Computed values

formula & system & functional & remark & ⁶⁹Ga isotropic hyperfine coupling [MHz] & anisotropic part (A∥ − a$_{iso}$)/2 of the ⁶⁹Ga hyperfine interaction [MHz] \\
\hline
gallium nitride (GaN) & complex of a Si-on-Ga substitution and a Mn-on-Ga substitution (SiGa–MnGa), charge +1, spin 2, about Cs symmetry, nucleus: Ga with 4 N at 1.94 to 1.98 Å, 3.19 Å from the atom with the most spin & DD-PBE0 on HSE06 geometries & the isotropic part lacks core polarization & 12.9 & 0.68 \\